A hydrogen–nitrogen defect pair (H(i)–N(O)) in HfO2 (space group Pca2_1, #29) (charge +1, spin 1/2, on the O site with 3 Hf at a mean 2.10 Å, about C1 symmetry, nucleus: O with 3 Hf at 2.05 to 2.14 Å, 2.88 Å from the atom with the most spin) was studied in DD-PBE0 on HSE06 geometries (remark: this charge is never the stable one; the electron may be partly the host's own), where its isotropic hyperfine interaction with the oxygen-17 nucleus equals -3.31 MHz, its axial component of the ¹⁷O hyperfine tensor, (A∥ − A_iso)/2 equals -4.30 MHz, its electric quadrupole interaction constant eQV_zz/h of O-17 equals 1.33 MHz and its ∫(ρ↑ − ρ↓) dV over the atom's Voronoi cell equals 0.025 electrons.

Within PBEsol on HSE06 geometries, a vacancy–chlorine defect pair (V(O)–Cl(O)) in monoclinic O2Zr (space group P2_1/c, #14) (charge +2, spin 1/2, on the O site with 3 Zr at a mean 2.09 Å and the O site with 3 Zr at a mean 2.09 Å, about C1 symmetry, nucleus: O with 3 Zr at 2.10 to 2.14 Å, 4.71 Å from the atom with the most spin) is found to have an isotropic hyperfine interaction with the oxygen-17 nucleus of -4.66 MHz, an axial component of the ¹⁷O hyperfine tensor, (A∥ − A_iso)/2 of -3.03 MHz, an electric quadrupole interaction constant eQV_zz/h of O-17 of 0.58 MHz and a ∫(ρ↑ − ρ↓) dV over the atom's Voronoi cell of 0.041 electrons.

Within r2SCAN on HSE06 geometries, scandium incorporated on the aluminum sublattice in alpha-Al2O3 (charge -1, spin 1/2, about C1 symmetry, nucleus: O with 3 Al at 1.81 to 1.95 Å and 1 Sc at 2.19 Å, 2.19 Å from the atom with the most spin, the 2nd highest in isotropic coupling's size of 3 such) (remark: in a test radical the isotropic part was over 25% off the all-electron value) is found to have an isotropic hyperfine interaction with the oxygen-17 nucleus of -14.6 MHz and an axial component of the ¹⁷O hyperfine tensor, (A∥ − A_iso)/2 of -1.45 MHz.

Within DD-PBE0 on HSE06 geometries, magnesium incorporated on the germanium sublattice in alpha-quartz GeO2 (space group P3_121, #152) (charge +2, spin 2, about C1 symmetry, nucleus: O with 2 Ge at 1.72 to 1.75 Å, 4.94 Å from the atom with the most spin) (remark: a lower, rearranged state exists; the ground state is unsure) is found to have an isotropic hyperfine interaction with the oxygen-17 nucleus of 0.29 MHz, an axial component of the ¹⁷O hyperfine tensor, (A∥ − A_iso)/2 of -2.14 MHz, an electric quadrupole interaction constant eQV_zz/h of O-17 of -8.17 MHz and a ∫(ρ↑ − ρ↓) dV over the atom's Voronoi cell of 0.042 electrons.

A vacancy–yttrium defect pair (V(O)–Y(Zr)) in HfO4Zr (space group Pc, #7) (polar orthorhombic phase, Hf and Zr in alternate (001) planes, charge +2, spin 1/2, on the O site with 1 Hf and 2 Zr at a mean 2.11 Å, about C1 symmetry, nucleus: O with 2 Hf at 2.11 to 2.14 Å, 1 O at 2.30 Å and 1 Y at 2.35 Å, with the most spin) was studied in PBEsol on HSE06 geometries, where its isotropic hyperfine interaction with the oxygen-17 nucleus equals -32.9 MHz, its axial component of the ¹⁷O hyperfine tensor, (A∥ − A_iso)/2 equals -68.6 MHz, its electric quadrupole interaction constant eQV_zz/h of O-17 equals -6.66 MHz and its ∫(ρ↑ − ρ↓) dV over the atom's Voronoi cell equals 0.448 electrons.

A hydrogen–iron defect pair (H(i)–Fe(Ga)) in beta-Ga2O3 (space group C2/m, #12) (charge 0, spin 2, on the Ga site with 6 O at a mean 2.00 Å, about C1 symmetry, nucleus: O with 3 Ga at 1.84 to 2.03 Å and 1 Fe at 2.17 Å, 2.17 Å from the atom with the most spin) was studied in r2SCAN on HSE06 geometries (remark: in a test radical the isotropic part was over 25% off the all-electron value), where its isotropic hyperfine interaction with the oxygen-17 nucleus equals -11.8 MHz and its axial component of the ¹⁷O hyperfine tensor, (A∥ − A_iso)/2 equals -2.25 MHz.

Within PBEsol on HSE06 geometries, P on Si's site next to P on Si's site in HfSiO4 (space group I41/amd) (charge -1, spin 1/2, about C1 symmetry, nucleus: O with 1 P at 1.72 Å and 2 Hf at 2.11 to 2.12 Å, 1.72 Å from the atom with the most spin, the lower in isotropic coupling's size of 2 such) (remark: this charge is never the stable one) is found to have an isotropic hyperfine interaction with the oxygen-17 nucleus of -36.6 MHz, an axial component of the ¹⁷O hyperfine tensor, (A∥ − A_iso)/2 of -12.3 MHz, an electric quadrupole interaction constant eQV_zz/h of O-17 of -3.50 MHz and a ∫(ρ↑ − ρ↓) dV over the atom's Voronoi cell of 0.088 electrons.

Within HSE06, ruthenium incorporated on the tin sublattice in cassiterite (O2Sn) (charge 0, spin 1, about D2h symmetry, nucleus: O with 1 Ru at 1.99 Å and 2 Sn at 2.10 Å, 1.99 Å from the atom with the most spin, mean of 2 alike) is found to have an isotropic hyperfine interaction with the oxygen-17 nucleus of -0.86 MHz, an axial component of the ¹⁷O hyperfine tensor, (A∥ − A_iso)/2 of -4.85 MHz, an electric quadrupole interaction constant eQV_zz/h of O-17 of 6.48 MHz, a η_EFG of 0.33, a ∫(ρ↑ − ρ↓) dV over the atom's Voronoi cell of 0.088 electrons and a PAW-sphere s spin population of the atom of 0.001 electrons.

Os on Ti's site in rutile TiO2 (space group P42/mnm) (charge +1, spin 3/2, about D2h symmetry, nucleus: O with 3 Ti at 1.89 to 2.01 Å, 4.61 Å from the atom with the most spin, mean of 4 alike) was studied in DD-PBE0 on HSE06 geometries, where its isotropic hyperfine interaction with the oxygen-17 nucleus equals -0.28 MHz, its axial component of the ¹⁷O hyperfine tensor, (A∥ − A_iso)/2 equals -0.20 MHz and its ∫(ρ↑ − ρ↓) dV over the atom's Voronoi cell equals 0.002 electrons.

Within HSE06, a nitrogen–germanium defect pair (N(O)–Ge(La)) in hexagonal La2O3 (charge +1, spin 1/2, on the O site with 4 La at a mean 2.39 Å, about C1 symmetry, nucleus: O with 5 La at 2.41 to 2.90 Å and 1 N at 2.75 Å, 2.75 Å from the atom with the most spin) (remark: this charge is never the stable one) is found to have an isotropic hyperfine interaction with the oxygen-17 nucleus of -25.7 MHz, an axial component of the ¹⁷O hyperfine tensor, (A∥ − A_iso)/2 of -18.5 MHz, an electric quadrupole interaction constant eQV_zz/h of O-17 of 0.89 MHz, a η_EFG of 0.82, a ∫(ρ↑ − ρ↓) dV over the atom's Voronoi cell of 0.110 electrons and a PAW-sphere s spin population of the atom of 0.004 electrons.

Within HSE06, a vacancy–fluorine defect pair (V(Zr)–F(O)) in zircon-type O4SiZr (charge 0, spin 1/2, about C1 symmetry, nucleus: O with 1 Si at 1.63 Å and 2 Zr at 2.13 to 2.29 Å, 2.84 Å from the atom with the most spin) (remark: this charge is never the stable one) is found to have an isotropic hyperfine interaction with the oxygen-17 nucleus of -4.06 MHz, an axial component of the ¹⁷O hyperfine tensor, (A∥ − A_iso)/2 of -3.90 MHz, a ∫(ρ↑ − ρ↓) dV over the atom's Voronoi cell of 0.020 electrons, a PAW-sphere s spin population of the atom of 0.001 electrons and a p-orbital spin population in the atom's PAW sphere of 0.018 electrons.

Within PBEsol on HSE06 geometries, a vacancy–sulfur defect pair (V(Si)–S(O)) in α-quartz O2Si (space group P3_221, #154) (charge -1, spin 1/2, about C1 symmetry, nucleus: O with 2 Si at 1.60 to 1.83 Å, 2.77 Å from the atom with the most spin) (remark: this charge is never the stable one) is found to have an isotropic hyperfine interaction with the oxygen-17 nucleus of -5.33 MHz, an axial component of the ¹⁷O hyperfine tensor, (A∥ − A_iso)/2 of -2.47 MHz, an electric quadrupole interaction constant eQV_zz/h of O-17 of -6.14 MHz and a ∫(ρ↑ − ρ↓) dV over the atom's Voronoi cell of 0.019 electrons.

Within r2SCAN on HSE06 geometries, Li on Mg's site next to Na on Mg's site in MgO (space group Fm-3m) (charge -1, spin 1/2, about Cs symmetry, nucleus: O with 4 Mg at 2.03 to 2.16 Å and 1 Na at 2.26 Å, with the most spin) (remark: HSE06, which gave the structure, may spread the hole too far; in a test radical the isotropic part was over 25% off the all-electron value) is found to have an isotropic hyperfine interaction with the oxygen-17 nucleus of -59.2 MHz and an axial component of the ¹⁷O hyperfine tensor, (A∥ − A_iso)/2 of -80.4 MHz.